[r²SCAN+rVV10] Si (100) on NaBr (100): work of interfacial separation = 0.359 J/m2, closest atomic contact across the interface = 2.50 Å, interface dipole = 1.34 eV
[r²SCAN+rVV10 with HSE06 band edges] Li2CeP2 (0001)/GaAs (111)A, lattice match 2: barrier height for holes going from Li2CeP2 to GaAs = -0.819 eV, barrier height for electrons going from GaAs to Li2CeP2 = -0.689 eV
[r²SCAN+rVV10 with HSE06 band edges] ZrMo2O8 (001)/TaON (111): barrier height for holes going from ZrMo2O8 to TaON = -1.21 eV, barrier height for electrons going from TaON to ZrMo2O8 = 0.0403 eV
[DFT (r2SCAN)] Cd2SeTe (110)–PtGe2 interface: γ_int = 0.829 J/m2
[DFT (r2SCAN)] L10 PdAg: volumetric mass density = 11.12 g/cc, formation energy with respect to competing phases = 16 meV per atom, cohesive energy (E_coh) = 3.55 eV atom⁻¹, electronic DOS g(E_F) = 0.37 per eV per atom
[r²SCAN+rVV10] P63/mmc RhTe(10-10) on P63/mmc Hf(10-11): work of interfacial separation = 3.66 J/m2, closest atomic contact across the interface = 2.49 Å, contact potential difference (CPD) = 0.778 eV
[r²SCAN+rVV10] Ta2C (0001) on BaO2 (001), lattice match 2 (remark: this method failed a lab check: work of separation): work of interfacial separation = 5.41 J/m2
[r²SCAN+rVV10] bilayer with PtSSe on top of W0.5Mo0.5S2: interlayer binding energy = 16.1 meV/Å^2, interlayer separation = 3.44 Å, interface dipole = -0.0373 eV
[r²SCAN+rVV10 with HSE06 band edges] Mg4Ta2O9 (0001)/InSb (111)A: barrier height for holes going from Mg4Ta2O9 to InSb = -4.14 eV, barrier height for electrons going from InSb to Mg4Ta2O9 = 1.65 eV
[r²SCAN+rVV10] Im-3m Fe(100) on F-43m ZnSe(100), fit 2: closest atomic contact across the interface = 2.43 Å, interface dipole = -2.17 eV
[r²SCAN+rVV10] cubic GeTe (100) on Sb2Te2Se (0001), lattice match 2: work of interfacial separation = 0.324 J/m2, closest atomic contact across the interface = 3.52 Å, interface dipole = -0.00856 eV
[r²SCAN+rVV10] δ-NbN (100) on Te4O9 (0001) (remark: this method failed a lab check: work of separation): work of interfacial separation = 1.73 J/m2
[r²SCAN+rVV10 with HSE06 band edges] bilayer with MoTeS on top of W0.5Mo0.5S2 (remark: this method failed a lab check: barrier for holes): barrier height for holes going from W0.5Mo0.5S2 to MoTeS = 0.141 eV
[hybrid DFT (HSE06)] La2(CN2)3 [C2/c]: calculated VBM–CBM gap = 3.94 eV
[r²SCAN+rVV10] NaBr (100) on InGaO3 (11-20): work of interfacial separation = 0.959 J/m2, closest atomic contact across the interface = 2.34 Å, interface dipole = -0.468 eV
[r²SCAN+rVV10] SrPd2 (100) on tetragonal HfO2 (001) (remark: this method failed a lab check: work of separation): work of interfacial separation = 1.24 J/m2